Calculated properties

Within GGA-PBE, a neutral vacant O site (Va_O) in MgZnO2 (#166) (28-atom simulation cell, with respect to the elemental phases) is found to have a defect formation energy of 4.87 eV. As replacing Sb (As_Sb) (next to 2 Ga and 2 In) in In2GaSb3 (#8) (1 out of 15) was studied in r²SCAN, where its lattice constant a equals 7.818 Å, its lattice constant b equals 13.57 Å, its lattice constant c equals 4.503 Å, its mean distance from the doped site to its 4 nearest neighbours equals 2.614 Å and its change in volume per atom equals -1.205 %.